Within LDA, Cu₂HgPbS₄ in I4̄2m, No. 121 is found to have an electronic density of states near the Fermi level (within about 0.2 eV) of 0.280 states/eV per atom.